First-principles data

Within the RPA on the volume (on r2SCAN's orbitals), Sc2HfAu3 (space group #11) is found to have a volume by the RPA of 19.54 Å³ per atom.